Within HSE06, KCrVCl<sub>6</sub> [#163] is found to have a calculated smallest valence-to-conduction band separation at the same k-point of 1.99 eV.

Within r2SCAN, V4GaAsN2 [P-6m2] is found to have a real part ε<sub>1</sub> of the complex permittivity for 633 nm light of -0.39 and an ε<sub>2</sub> at 633 nm of 20.